{"formula": "CH3N(CH2)CH3 on Al-terminated ZrAl3(110) with the ZrAl₃-type (D0₂₃) structure", "xc": "optB88-vdW//rev-vdW-DF2", "remark": "the same calculation in rev-vdW-DF2 missed its lab check", "E_form (ref. CH4(g), NH3(g), H2(g)) [eV]": 1.48}